Calculated properties

formula	space group	system	functional	result
Ta5W3	Pmmm	no spin	r²SCAN	atomic volume 17.1 Å³ per atom
pyrite-type CdS2	-	-	r2SCAN+rVV10	atomic volume 21.0 Å³ per atom
Al3 C5 Hf3	P63/mmc, no. 194	-	r2SCAN+rVV10	shear modulus 176 GPa; Young's modulus (Y) 416 GPa
ordered MoAs1.5P0.5	Cm, no. 8	-	r²SCAN	atomic volume 16.3 Å³ per atom
C3 Nb1 Ti5	C2/m, no. 12	nonmagnetic calculation	r²SCAN	incompressibility 156 GPa
Ag4 Mg3 Sn1(112) slab	P4/mmm, no. 123	-	r²SCAN	surface energy γ 0.76 J/m^2
Br1 Cl2 K3(21-32) slab	P-3m1, no. 164	-	r²SCAN	surface energy γ 0.23 J/m^2
N2 Nb1 Sm1	Pnma, no. 62	-	r²SCAN	crystal density 8.56 g/cm^3; energy relative to the most stable decomposition products -1 meV atom⁻¹; total DOS at the Fermi energy 0.25 per eV per atom